When tetragonal BrNdO in P4/nmm is calculated with DFT-r2SCAN, the electron effective mass m_n* (density of states) is 1.3 m_0, the effective density of states at the conduction band edge at 300 K is 3.8e+19 per cm³, the energy offset of the second conduction band from the first is 0.00 eV, the hole mass is 2.0 m_0, the hole DOS effective mass is 2.5 m_0 and the effective valence band density of states (300 K) is 1e+20 per cm³.
When orthorhombic CoK2O3 in Cmcm is calculated with r²SCAN+U, the electron effective mass m_n* (density of states) is 9.2 m_0, the effective density of states at the conduction band edge at 300 K is 7e+20 per cm³, the energy separation to the next conduction band of the same spin is 0.94 eV, the hole mass is 7.3 m_0, the hole DOS effective mass is 11 m_0 and the effective valence band density of states (300 K) is 9.4e+20 per cm³.
When triclinic F5NaPu in P-1 is calculated with DFT-r2SCAN, the electron effective mass m_n* (density of states) is 12 m_0, the effective density of states at the conduction band edge at 300 K is 1.1e+21 per cm³, the energy separation to the next conduction band of the same spin is 0.10 eV, the spin splitting between the conduction band edges is 0.92 eV, the hole mass is 12 m_0 and the hole DOS effective mass is 5.9 m_0.
We ran DFT-r2SCAN on tetragonal CuIrO6Ta in P42nm and found that its electron effective mass m_n* (density of states) is 2.2 m_0, its effective density of states at the conduction band edge at 300 K is 8.1e+19 per cm³, its energy separation to the next conduction band of the same spin is 0.05 eV, its hole mass is 4.5 m_0, its hole DOS effective mass is 7.4 m_0 and its effective valence band density of states (300 K) is 5e+20 per cm³.
When Li2CeAcSe4 in P2/m is calculated with r²SCAN+rVV10, the electron effective mass m_n* (density of states) is 1.4 m_0, the effective density of states at the conduction band edge at 300 K is 4e+19 per cm³, the energy separation to the next conduction band of the same spin is 0.03 eV, the spin splitting between the conduction band edges is 0.11 eV, the hole DOS effective mass is 17 m_0 and the effective valence band density of states (300 K) is 1.7e+21 per cm³.
When RuMo2Se4 in P1 is calculated with DFT-r2SCAN, the electron effective mass m_n* (density of states) is 8.0 m_0, the effective density of states at the conduction band edge at 300 K is 5.7e+20 per cm³, the energy offset of the second conduction band from the first is 0.15 eV, the hole mass is 2.0 m_0, the hole DOS effective mass is 3.2 m_0 and the effective valence band density of states (300 K) is 1.4e+20 per cm³.
When RaBrF in P4/nmm is calculated with r²SCAN+rVV10, the electron effective mass m_n* (density of states) is 0.60 m_0, the effective density of states at the conduction band edge at 300 K is 1.2e+19 per cm³, the energy offset of the second conduction band from the first is 0.02 eV, the hole mass is 3.0 m_0, the hole DOS effective mass is 6.1 m_0 and the effective valence band density of states (300 K) is 3.8e+20 per cm³.
When cubic Ba4O19Sb6 in I23 is calculated with DFT-r2SCAN, the electron effective mass m_n* (density of states) is 0.40 m_0, the effective density of states at the conduction band edge at 300 K is 6.3e+18 per cm³, the energy offset of the second conduction band from the first is 2.26 eV, the hole DOS effective mass is 40 m_0, the effective valence band density of states (300 K) is 6.3e+21 per cm³ and the splitting of the top two valence bands is 0.00 eV.
When monoclinic LiPaS3 in C2/m is calculated with r²SCAN+rVV10, the electron effective mass m_n* (density of states) is 16 m_0, the effective density of states at the conduction band edge at 300 K is 1.6e+21 per cm³, the energy offset of the second conduction band from the first is 0.00 eV, the hole mass is 1.7 m_0, the hole DOS effective mass is 2.4 m_0 and the effective valence band density of states (300 K) is 9.3e+19 per cm³.
We ran r²SCAN+U on monoclinic CaCoO12P4 in C2/c and found that its electron effective mass m_n* (density of states) is 27 m_0, its effective density of states at the conduction band edge at 300 K is 3.4e+21 per cm³, its energy separation to the next conduction band of the same spin is 1.00 eV, its hole DOS effective mass is 16 m_0, its effective valence band density of states (300 K) is 1.5e+21 per cm³ and its energy offset ΔE to the next same-spin valence band is 0.13 eV.
When hexagonal Ba4H14Mg3 in P-62m is calculated with DFT-r2SCAN, the electron effective mass m_n* (density of states) is 2.0 m_0, the effective density of states at the conduction band edge at 300 K is 6.9e+19 per cm³, the energy offset of the second conduction band from the first is 0.31 eV, the hole mass is 1.2 m_0, the hole DOS effective mass is 1.2 m_0 and the effective valence band density of states (300 K) is 3.4e+19 per cm³.
We ran r²SCAN+rVV10 on triclinic C9H15N3O6S in P-1 and found that its electron effective mass m_n* (density of states) is 4.3 m_0, its effective density of states at the conduction band edge at 300 K is 2.2e+20 per cm³, its energy offset of the second conduction band from the first is 0.04 eV, its hole mass is 8.0 m_0, its hole DOS effective mass is 9.6 m_0 and its effective valence band density of states (300 K) is 7.5e+20 per cm³.
We ran r²SCAN+rVV10 on cubic perovskite BaHfS3 and found that its electron effective mass m_n* (density of states) is 0.98 m_0, its effective density of states at the conduction band edge at 300 K is 2.4e+19 per cm³, its energy offset of the second conduction band from the first is 0.00 eV, its hole mass is 0.92 m_0, its hole DOS effective mass is 2.7 m_0 and its effective valence band density of states (300 K) is 1.1e+20 per cm³.
We ran DFT-r2SCAN on AlVO4-type AlO4P and found that its electron effective mass m_n* (density of states) is 0.50 m_0, its effective density of states at the conduction band edge at 300 K is 8.8e+18 per cm³, its energy offset of the second conduction band from the first is 1.74 eV, its hole mass is 10 m_0, its hole DOS effective mass is 11 m_0 and its effective valence band density of states (300 K) is 8.9e+20 per cm³.
When orthorhombic Br2H3I in Cmc21 is calculated with r²SCAN+rVV10, the electron effective mass m_n* (density of states) is 1.2 m_0, the effective density of states at the conduction band edge at 300 K is 3.4e+19 per cm³, the energy offset of the second conduction band from the first is 0.73 eV, the hole mass is 0.76 m_0, the hole DOS effective mass is 4.9 m_0 and the effective valence band density of states (300 K) is 2.8e+20 per cm³.
We ran DFT-r2SCAN on rhombohedral C2CaO6Pd in R-3 and found that its electron effective mass m_n* (density of states) is 25 m_0, its effective density of states at the conduction band edge at 300 K is 3.1e+21 per cm³, its energy separation to the next conduction band of the same spin is 0.00 eV, its hole mass is 6.3 m_0, its hole DOS effective mass is 12 m_0 and its effective valence band density of states (300 K) is 1.1e+21 per cm³.
We ran r²SCAN+U on Y2MgMnO6 in C2/m and found that its electron effective mass m_n* (density of states) is 4.4 m_0, its effective density of states at the conduction band edge at 300 K is 2.3e+20 per cm³, its energy separation to the next conduction band of the same spin is 0.19 eV, its hole mass is 1.9 m_0, its hole DOS effective mass is 3.2 m_0 and its effective valence band density of states (300 K) is 1.4e+20 per cm³.
We ran DFT-r2SCAN on CaO2 in Pna21 and found that its electron effective mass m_n* (density of states) is 8.3 m_0, its effective density of states at the conduction band edge at 300 K is 6e+20 per cm³, its energy offset of the second conduction band from the first is 0.00 eV, its hole mass is 5.0 m_0, its hole DOS effective mass is 12 m_0 and its effective valence band density of states (300 K) is 9.8e+20 per cm³.
We ran DFT-r2SCAN on orthorhombic B4BaS7 in Pmn21 and found that its electron effective mass m_n* (density of states) is 1.2 m_0, its effective density of states at the conduction band edge at 300 K is 3.2e+19 per cm³, its energy offset of the second conduction band from the first is 0.19 eV, its hole mass is 1.5 m_0, its hole DOS effective mass is 2.4 m_0 and its effective valence band density of states (300 K) is 9.3e+19 per cm³.
When Ni2ZrSnO6 in R3 is calculated with r²SCAN+U, the electron effective mass m_n* (density of states) is 0.45 m_0, the effective density of states at the conduction band edge at 300 K is 7.5e+18 per cm³, the energy separation to the next conduction band of the same spin is 0.44 eV, the spin splitting between the conduction band edges is 0.02 eV, the hole mass is 4.7 m_0 and the hole DOS effective mass is 11 m_0.
We ran DFT-r2SCAN on Ba3MgRe2N6 in P-3m1 and found that its electron effective mass m_n* (density of states) is 1.4 m_0, its effective density of states at the conduction band edge at 300 K is 4.3e+19 per cm³, its energy offset of the second conduction band from the first is 0.00 eV, its hole mass is 1.5 m_0, its hole DOS effective mass is 2.7 m_0 and its effective valence band density of states (300 K) is 1.1e+20 per cm³.
When Cs4BrClF2 in P2/m is calculated with r²SCAN+rVV10, the electron effective mass m_n* (density of states) is 0.41 m_0, the effective density of states at the conduction band edge at 300 K is 6.6e+18 per cm³, the energy offset of the second conduction band from the first is 0.13 eV, the hole mass is 4.5 m_0, the hole DOS effective mass is 7.4 m_0 and the effective valence band density of states (300 K) is 5.1e+20 per cm³.
When monoclinic ClKO2Se in P21/m is calculated with DFT-r2SCAN, the electron effective mass m_n* (density of states) is 2.6 m_0, the effective density of states at the conduction band edge at 300 K is 1e+20 per cm³, the energy offset of the second conduction band from the first is 0.01 eV, the hole mass is 1.0 m_0, the hole DOS effective mass is 3.9 m_0 and the effective valence band density of states (300 K) is 2e+20 per cm³.
We ran r²SCAN+U+rVV10 on monoclinic Cl8CsFe2Pd in C2/m and found that its electron effective mass m_n* (density of states) is 16 m_0, its effective density of states at the conduction band edge at 300 K is 1.6e+21 per cm³, its energy separation to the next conduction band of the same spin is 0.01 eV, its hole mass is 4.4 m_0, its hole DOS effective mass is 7.3 m_0 and its effective valence band density of states (300 K) is 4.9e+20 per cm³.
When monoclinic F4InNaZn in P21/m is calculated with DFT-r2SCAN, the electron effective mass m_n* (density of states) is 1.0 m_0, the effective density of states at the conduction band edge at 300 K is 2.6e+19 per cm³, the energy offset of the second conduction band from the first is 1.31 eV, the hole mass is 3.4 m_0, the hole DOS effective mass is 3.7 m_0 and the effective valence band density of states (300 K) is 1.8e+20 per cm³.
When triclinic RbCON4H in P-1 is calculated with DFT-r2SCAN, the electron effective mass m_n* (density of states) is 5.1 m_0, the effective density of states at the conduction band edge at 300 K is 2.9e+20 per cm³, the energy offset of the second conduction band from the first is 0.15 eV, the hole mass is 14 m_0, the hole DOS effective mass is 15 m_0 and the effective valence band density of states (300 K) is 1.5e+21 per cm³.
We ran r²SCAN+rVV10 on rhombohedral BiCuP2Se6 in R-3 and found that its electron effective mass m_n* (density of states) is 0.33 m_0, its effective density of states at the conduction band edge at 300 K is 4.8e+18 per cm³, its energy offset of the second conduction band from the first is 0.11 eV, its hole mass is 2.7 m_0, its hole DOS effective mass is 5.6 m_0 and its effective valence band density of states (300 K) is 3.3e+20 per cm³.
When CaMg2SbAs in P3m1 is calculated with r²SCAN+rVV10, the electron effective mass m_n* (density of states) is 1.5 m_0, the effective density of states at the conduction band edge at 300 K is 4.5e+19 per cm³, the energy offset of the second conduction band from the first is 1.05 eV, the hole mass is 0.55 m_0, the hole DOS effective mass is 1.0 m_0 and the effective valence band density of states (300 K) is 2.7e+19 per cm³.
When orthorhombic Mg2S2SeZn in Cmc21 is calculated with DFT-r2SCAN, the electron effective mass m_n* (density of states) is 0.24 m_0, the effective density of states at the conduction band edge at 300 K is 2.9e+18 per cm³, the energy offset of the second conduction band from the first is 1.00 eV, the hole mass is 1.7 m_0, the hole DOS effective mass is 2.4 m_0 and the effective valence band density of states (300 K) is 9.5e+19 per cm³.
When monoclinic Ag2B2NiO6 in C2/m is calculated with r²SCAN+U, the electron effective mass m_n* (density of states) is 4.4 m_0, the effective density of states at the conduction band edge at 300 K is 2.3e+20 per cm³, the energy separation to the next conduction band of the same spin is 0.06 eV, the hole mass is 1.9 m_0, the hole DOS effective mass is 2.5 m_0 and the effective valence band density of states (300 K) is 9.8e+19 per cm³.
When rhombohedral In4NaS8Y in R3m is calculated with DFT-r2SCAN, the electron effective mass m_n* (density of states) is 0.16 m_0, the effective density of states at the conduction band edge at 300 K is 1.5e+18 per cm³, the energy offset of the second conduction band from the first is 1.08 eV, the hole mass is 2.5 m_0, the hole DOS effective mass is 12 m_0 and the effective valence band density of states (300 K) is 1.1e+21 per cm³.
When Cu2ZnSiTeS3 in Cm is calculated with DFT-r2SCAN, the electron effective mass m_n* (density of states) is 0.25 m_0, the effective density of states at the conduction band edge at 300 K is 3.1e+18 per cm³, the energy offset of the second conduction band from the first is 0.65 eV, the hole mass is 0.87 m_0, the hole DOS effective mass is 2.5 m_0 and the effective valence band density of states (300 K) is 9.7e+19 per cm³.